short-circuited Pt(001)/PbTiO3(001)/Pt(001) capacitor with a tetragonal P4mm film, 17 cation layers with TiO2 termination, fcc Pt coherently strained to the film in-plane, ideal abrupt interfaces, single domain, full Al substitution of the outermost cation plane at the top interface, polarization directed away from the bottom interface / RPBE on r2SCAN+rVV10 geometries (remark: not checked against measurements; carriers spilled into the film in r2SCAN+rVV10, so barriers and fields reflect a pinned band edge, not the interface) / change in electron barrier height at the top interface relative to the stoichiometric interface: -0.35 eV
short-circuited Pt(111)/wurtzite AlN(0001)/Pt(111) capacitor, 8 cation planes thick, fcc Pt strained to fit the film, abrupt single-domain model, with 1/3 N added for each outermost cation at its top interface, polarized away from the top interface / PBEsol on r2SCAN+rVV10 geometries (remark: not checked against measurements; an electrode reconstructed) / internal electric field along the film normal (positive along the polarization): 4.9 MV/cm
decomposition of Ni(CH2CHCH2)2* to Ni(CH2CHCH2)(CH2CHCH)* + H* on the Ni/Si termination of NiSi(111) in the presence of preadsorbed nickel (7.8 atoms/nm²), surface cell area 1.16 nm² / rev-vdW-DF2 (remark: the barrier may be far too high, as the path may not begin at the reactant's lowest pose; a lower path, on which other bonds change too, may exist) / length of the breaking C-H bond in the transition state: 1.80 angstrom / ν‡ (magnitude of the imaginary frequency, fixed slab): 712 cm⁻¹ / net Bader charge of the adsorbate at the transition state: -0.73 e / ZPVE correction to the forward barrier height: -0.18 eV
InP (space group F-43m, no. 216), ordered substitutional alloy with Be occupying 1/8 of the In sites, In7BeP8 (F-43m), uncharged cell, pure shear stress on (111) along [11-2], other stresses zero / r²SCAN (remark: not checked against measurements; earlier instabilities weren't tested) / change in ideal shear strength relative to the pure host: 3.9 %
otherwise uncovered germanium (001) surface with 2×1 periodicity, reaction Al(CH3)2* → AlCH3* + CH3* (decomposition of an adsorbed fragment; the group's CH3 moves to a surface Ge atom that is three or more bonds from its site, and its Al atom bonds to a surface Ge atom that is two bonds from its site) at the two atoms of one dimer (Ge-Al(CH3)2 and Ge-CH3), 2.56 nm² surface cell / RPBE//r2SCAN+rVV10 (remark: not checked against measurements) / energy of reaction to the product, lowest-energy site found: -0.43 eV
alpha-quartz SiO2, Hf atom occupying a Si lattice site adjacent to Li in an interstitial position, charge 0, spin 1/2, about C2 symmetry, nucleus: O with 1 Si at 1.60 Å and 1 Hf at 1.94 Å, 1.94 Å from the atom with the most spin, mean of 2 alike / r2SCAN on HSE06 geometries (remark: this charge is never the stable one; in a test radical the isotropic part was over 25% off the all-electron value) / ¹⁷O isotropic hyperfine coupling constant: -8.76 MHz / electron–nuclear dipolar coupling constant T for ¹⁷O (A∥ = A_iso + 2T): -1.41 MHz
bare W(110), band of the W-F stretch of F bonded to Mo and W (mixed with the antisymmetric Mo-F stretch of F bonded to Mo and W; 3 modes per cell) at the reacting site after the step MoF6 → MoF5* + F*, 1.1 nm² cell / r2SCAN+rVV10 (remark: such values missed their lab check in r2SCAN+rVV10; the product may have lower forms) / intensity-weighted band centre (harmonic): 342 cm⁻¹
β-Si3N4(0001) with 6.0 NH2 and 6.0 NH per nm², band of the Ru-C stretch of CH bonded to two C and Ru (mixed with the skeletal bend at CH bonded to two C and Ru; one mode per cell) at the reacting site after the step Ru(chd)(CO)3 → Ru(chd)(CO)2* + CO (chd = 1,3-cyclohexadiene), 1.5 nm² cell / rev-vdW-DF2 (remark: not checked against measurements; the product may have lower forms) / absolute IR intensity A per cell (E-field perpendicular to the surface): 0.2 km/mol
phosphorus-doped oxide (PSG) with 1 P per 8 Si (Si32P4O74 cell), reaction P=O + H2 → P(H)-OH of one molecule with one P=O bond, at one 1.45 Å bond picked for a low transition state, with the attacked P bonded to 4 O, and the double bond's O to 1 P, with the molecule beside it, before it reacts / r2SCAN+rVV10 (remark: the glass is a bond-switching model) / Bader charge on the attacked P atom: 3.79 e / Bader net atomic charge q(O) of the double-bond oxygen: -1.47 e / partial charge (Bader) on the attacking H of the molecule: -0.09 e / Bader charge of the transferred hydrogen: 0.10 e
single Al atom adsorbed at the B step edge (triangular microfacet) of Ru(0001) / transition-state theory on r2SCAN+rVV10 with PBEsol's prefactor (remark: this method missed its lab check on barriers; the slab's magnetism may be an artefact) / k_edge per path for hopping along the step foot (T = 25 °C): 3e+07 s⁻¹ / k_edge per path for hopping along the step foot (T = 100 °C): 3.1e+08 s⁻¹ / k_edge per path for hopping along the step foot (T = 250 °C): 4.4e+09 s⁻¹ / k_edge per path for hopping along the step foot (T = 400 °C): 1.9e+10 s⁻¹
amorphous In-Ga-Zn oxide (In:Ga:Zn = 1:1:2), O atom (bonded to 3 Zn at 1.83 to 1.91 Å), defect-free, quenched sample 7 / HSE06 on r2SCAN geometries (remark: such values missed their lab check; a learned potential made the glass) / electric quadrupole coupling constant C_Q of the O-17 nucleus: 4.19 MHz
amorphous indium gallium zinc oxide with an atomic ratio of In:Ga:Zn = 1:4:1, Zn atom (bonded to 5 O; 3.81 Å from the defect) at an O vacancy holding two H (charge +2; as one H on metal and a hydroxyl; the missing O was bonded to 3 Ga and 1 Zn; nearest metals Ga at 1.8 Å, Ga at 2.0 Å, Ga at 2.4 Å, Zn at 2.7 Å and Ga at 3.5 Å) / HSE06 on r2SCAN geometries (remark: such values missed their lab check; a learned potential made the glass; the sign means little, as η is near 1) / ⁶⁷Zn quadrupolar coupling constant C_Q: -11.5 MHz
Be at the bcc Mo Σ5 (310)[001] symmetric tilt GB, 0.78 nm² per solute atom / r²SCAN (remark: this method missed its lab check) / segregation energy at the most stable site, relative to a substitutional site in bulk Mo (negative = favorable segregation): -1.16 eV
Si2H6 on the Si-terminated (111) surface of NiSi2 precovered with 15.6 Ni/nm², surface cell area 1.15 nm² / rev-vdW-DF2 (remark: this method missed its lab check on clean surfaces; the surface itself rearranges; an adsorbate has partly split; it binds differently on the clean surface) / adsorption energy difference from the bare surface (positive if weaker): -2.35 eV
hexagonal GaN, Be in an interstitial position, charge +2, C3v symmetry, local vibrational mode: the highest of 3, 2-fold degenerate / HSE06 at r2SCAN's lattice / harmonic wavenumber ν̃: 839 cm⁻¹
cubic SiC (space group F-43m, no. 216), Ta_Si substitutional defect at a 30° Shockley partial with C core, Burgers vector 1/6⟨112⟩, line along ⟨110⟩, glide plane (111), core structure: glide set, with its core atoms paired along the line, one defect per 12.3 Å of line / r²SCAN (remark: not checked against measurements) / charge transition level ε(+1/0) at the dislocation core, relative to the bulk VBM: 1.10 eV / charge transition level ε(0/-1) at the dislocation core, relative to the bulk VBM: 1.44 eV
the reaction H2* → 2 H* on Si-terminated IrSi(011) (axes b < a < c) precovered with 12.7 H per nm², 1.57 nm² cell / rev-vdW-DF2 (remark: this method missed its lab check on clean surfaces' barriers; DFT didn't follow the whole path) / barrier height from the adsorbed reactant to the transition state: 0.16 eV / E_a,rev (from separately adsorbed products): 0.62 eV / transition-state energy referenced to the vapor-phase reactant: 0.10 eV
a-Si:H with C_H = 10 at.% (simulation cell: H12Si108), reaction Si-Si + HBr → Si-Br + H-Si of one molecule with one Si-Si bond, arithmetic mean across 3 typical bonds / rev-vdW-DF2 on r2SCAN+rVV10 geometries (remark: the same calculation in r2SCAN+rVV10 missed its lab check on reaction energies; a learned potential made the glass; some cells of the glass have a lower form; many such bonds gave no path; at some sites the attacked bond doesn't fully break) / ΔE_r with respect to the isolated gas molecule and the empty glass host (exothermic if < 0): 1.36 eV
the reaction Pt(CH3)2(CO)2(g) + O2(g) → Pt(s) + 4 CO(g) + 3 H2(g) / rev-vdW-DF2 (remark: this method missed its lab check, putting depositions too far uphill) / reaction energy from total electronic energies: -0.13 eV / free energy of reaction, ΔG_r, at 200 °C and a partial pressure of 1 bar for each gas: -3.85 eV / free energy of reaction, ΔG_r, at 300 °C and a partial pressure of 1 bar for each gas: -4.48 eV / free energy of reaction, ΔG_r, at 400 °C and a partial pressure of 1 bar for each gas: -5.11 eV
tetragonal TiAlN2 (space group I41/amd, no. 141), phosphorus trapped by the aluminum vacancy, CN = 3 (N) around P, one Ti moved to an Al site, incl. vacancy formation, μ(P) from PH3 with H2 released, μ(Al) from pure Al / PBEsol on rescaled r2SCAN geometries (remark: not checked against measurements) / dissolution energy neglecting zero-point vibrations: 4.21 eV / ZPE-corrected solution energy (ZPE from r2SCAN): 4.04 eV
amorphous In-Zn oxide (In:Zn = 2:1), O atom (neighbours Zn at 1.92 Å (which has 4 O), In at 2.05 Å (5 O), In at 2.12 Å (5 O); 2.5 Å from the defect) at an O vacancy (charge +2; the missing O was bonded to 3 In and 1 Zn; nearest metals In at 2.3 Å, In at 2.5 Å, In at 2.6 Å, In at 2.8 Å and Zn at 2.9 Å), 1 eV broadening, energy scale calibrated to ZnO's measured peak / r2SCAN with half a core hole (remark: such values missed their lab check; a learned potential made the glass; includes a lasting rearrangement of the glass) / oxygen K-edge photoabsorption onset (defined by σ reaching 0.25 Mb): 530.89 eV / center of gravity of the O K-edge absorption from 528 to 548 eV: 538.59 eV / location of the 1st of 5 maxima in the O K-edge absorption cross-section: 533.4 eV / photon energy of O K-edge absorption peak 2 of 5: 537.3 eV / hν at O K-edge XAS peak 3 of 5: 539.6 eV / O K-edge NEXAFS peak position (4th of 5): 541.6 eV
wz-AlN:Ca,Zr with 8.33% Ca and 8.33% Zr as percentages of all cation sites, (0001) film, in-plane biaxial strain +1%, a single quasi-random Al40Ca4Zr4N48 configuration, best (lowest) unconstrained path found for reversing P in 48 f.u. / LDA (remark: not checked against measurements) / activation barrier for ferroelectric switching: 66.8 meV per formula unit
SiH4 on the Si-terminated (110) surface of Mo3Si precovered with 6.7 I/nm², surface cell area 1.35 nm² / RPBE//rev-vdW-DF2 (remark: the same calculation in rev-vdW-DF2 missed its lab check on clean surfaces; an adsorbed state may be short-lived) / binding energy to the surface (negative if bound): 0.09 eV
SiO2/4H-SiC(11-20) interface, Si vacancy with added 2 H (charge -2; 2.2 Å into the 4H-SiC from the interface; nearest its centre are H at 0.8 Å, H at 0.8 Å and C at 1.8 Å) in a stack / PBEsol on HSE06 geometries (remark: atoms' shifts narrowly missed their lab check; one small model of the interface) / defect-induced ΔE_B(Si 2p) (initial state, one atom 3.2 Å from the defect center, lower of 2 distinct values there): -1.43 eV / initial-state Si 2p BE shift due to the defect for the atom with the higher of 2 distinct values 3.2 Å from its center: -1.34 eV / change in initial-state O 1s binding energy caused by the defect at one atom 3.3 Å from its centre: -1.23 eV / defect-induced initial-state Si 2p binding-energy shift averaged over 2 atoms 3.3 Å from the defect center: -1.25 eV / change in initial-state C 1s binding energy caused by the defect at one atom 3.7 Å from its centre: -0.83 eV
adsorbate-free Au(111) surface, ordered monolayer of the alkyne C12H5F17 (R-C≡CH → RCC* + ½ H2, R = 1H,1H,2H,2H-perfluorodecyl), Γ = 2.75 molecules nm⁻², 1/cell / r2SCAN+rVV10 on rev-vdW-DF2 geometries (remark: this kind of calculation missed its lab check; such changes were mostly too negative; without the herringbone reconstruction) / ΔΦ: -0.32 eV
Ga-doped polar orthorhombic Hf0.75Zr0.25O2 (Pca2₁) with Ga on 12.5% of cation sites and charge-compensating vacancies on 3.12% of O sites, zero stress, one Hf21Zr7Ga4O62 special quasirandom structure (SQS) / r2SCAN+rVV10 / effective coordination number (ECN) of Ga: 5.1 / mean bond length around Ga: 1.958 angstrom / effective coordination number (ECN) of Hf: 6.3 / mean bond length around Hf: 2.113 angstrom / effective coordination number (ECN) of Zr: 6.6 / mean bond length around Zr: 2.137 angstrom
Ge4Se3S (space group P-1), Ga on Ge's site, an ordered alloy, on the 2i site with 1 S + 2 Se neighbours at a mean 2.53 Å, in the growth that favours it most, with chemical potentials relative to the elements of -1.14 eV for Ga and 0 eV for Ge / r2SCAN+rVV10 with HSE06 band edges (remark: not checked against measurements) / E_f(q = +1, E_F = E_VBM): 0.88 eV / E_f(q = 0, E_F = E_VBM): 1.17 eV / E_f(q = -1, E_F = E_VBM): 1.65 eV / ΔH_f (E_F = E_VBM + E_g/2): 0.92 eV
wurtzite AlN (space group P63mc), Os on Al's site, charge -1, spin 1, about C3v symmetry, nucleus: Al with 4 N at 1.88 to 1.90 Å, 5.42 Å from the atom with the most spin, mean of 3 alike / HSE06 / ²⁷Al quadrupolar coupling constant: 2.13 MHz / quadrupolar asymmetry parameter η_Q: 0.29 / spin density integrated over the atom's Voronoi cell: 0.002 electrons
H-free amorphous silicon oxycarbide with 9 at.% C (Si42C10O64 model), reaction Si-C + H2S → Si-SH + H-C of one molecule with one Si-C bond, at one 1.97 Å Si–C bond picked for a low product, with the attacked Si bonded to 3 O and 1 C, and the leaving C to 4 Si at 100°, 110° and 111° to the bond / transition-state theory on r2SCAN+rVV10 (remark: not checked against measurements; the glass is a bond-switching model; the highest of 2 saddles; no tunnelling or back reaction) / log10 of the attempt frequency in s⁻¹ at 900 °C, including the zero-point energy factor: 10.8
reaction Rh(CH2CHCHCH2)(Cp)* → Rh(Cp)* + CH2CHCHCH2* on Rh(111) precovered with 12.7 H per nm², surface cell area 1.57 nm² / harmonic transition-state theory on r2SCAN+rVV10//rev-vdW-DF2 (remark: the same calculation in rev-vdW-DF2 missed its lab check on clean surfaces' barriers; an adsorbate's ring lies on the surface, and has nearly left its metal; an adsorbed state may be short-lived; no saddle was found on the path; the slab's lower magnetic state isn't used; may be too fast, as any rise to the separated fragments isn't counted) / 200 °C forward rate constant, log10(k/s⁻¹): -2.7 / 300 °C forward rate constant, log10(k/s⁻¹): 0.7 / 400 °C forward rate constant, log10(k/s⁻¹): 3.1
the aqueous oxidation of the Si-Ge bond of Si(OH)3-GeH3 (a cluster model of SiGe) by peracetic acid with HF, 3 further explicit waters, etchant at 1 mol/L, its parts already together, multistep oxidation / ωB97M-V/C-PCM//B3LYP-D4 (remark: this method missed its lab check) / reactant-complex free energy at 25 °C, referenced to the free reactants: 20.1 kJ mol⁻¹ / G(TS1) − G(separated reactants) for Si–O bond formation with H transfer at 25 °C: 75.8 kJ mol⁻¹ / G_rel of the intermediate (adduct, 25 °C, separated reactants as reference): 70.7 kJ mol⁻¹ / ΔG(isolated reactants → TS2) at 25 °C (Ge-O forms while Si-Ge and O-O break in TS2): 89.2 kJ mol⁻¹ / ΔG(separated reactants → product complex) at 25 °C: -472.5 kJ mol⁻¹
bare Cu(111) slab, C atom (bonded to 2 H, N and C; one of 4 alike) of intact adsorbed Hf(NEtMe)4, adsorbed at a surface density of 0.67 × 10¹⁴ per cm² / RPBE ΔSCF on r2SCAN+rVV10 geometries (remark: its lab check passed, but had no case like this) / C 1s BE (vs. E_F, one-point calibration to experiment): 285.58 eV